Calculated properties

NaCaCuF6 (No. 163) / r2SCAN meta-GGA / absolute value of eQV_zz/h at the calcium nucleus 3.39 MHz / highest pure quadrupole resonance frequency of calcium 0.727 MHz / EFG tensor eigenvalue V_zz for Cu -0.35 ×10²¹ V/m² / η of the EFG at Cu 0.00 / absolute value of eQV_zz/h at the copper nucleus 1.87 MHz / highest pure quadrupole resonance frequency of copper 0.935 MHz